DFT results

ZrHf3C3As [#47] by LDA (remark: doubtful: it includes the strain energy of another functional's geometry) -> enthalpy of formation -0.9 eV/atom
Al2YLaO6 [#121], biaxial ε∥ = -0.8%, (001) plane by PBE -> calculated energy band gap 3.6 eV